DFT results

Compound; Symmetry; System; Theory; Remark; Result
tetragonal MgZnGeSe4; I-4; same cell size and shape as ZnCdGeSe4; r2SCAN; -; static permittivity 8.4
MgRuO4F; C2/m; -; PBEsol; -; lowest optical phonon at the zone centre (negative if imaginary) -33.19 cm⁻¹
hexagonal SrAlSn; P-6m2; -; PBEsol; -; lowest optical phonon at the zone centre (negative if imaginary) -29.75 cm⁻¹
RbBiS2; R-3m; -; rSCAN; -; energy of formation -0.90 eV/atom
orthorhombic MoPt3; Pmmn; (100) plane strained biaxially by +1.6%; r2SCAN; without LO-TO splitting; top optical phonon 197 cm-1
rhombohedral Pb3Zn2Te5; R3m; -; rVV10; -; mean electron mass 0.16 m_e
CsCl-type ScZn; -; -; HISS; -; calculated band gap 0.00 eV
orthorhombic SrPtO3; Cmcm; -; LDA; -; "transverse speed of sound in a polycrystal 2.903 km/s; elastic Debye temperature 423.2 K"
tetragonal LaHf2Ga2; I4/mmm; -; PBEsol; -; bulk modulus 88 GPa
rhombohedral RhAl3S6; R-3; -0.8% uniaxial deformation along [0001]; PBEsol; doubtful; static permittivity 17.2
YTiC; P4/nmm; -; MACE-MPA-0 (machine-learned potential); -; volume 17.4 Å³/atom
cubic Pd3Zn; Pm-3m; -; HSE12; -; lowest optical phonon at the zone centre (negative if imaginary) 131.1 cm⁻¹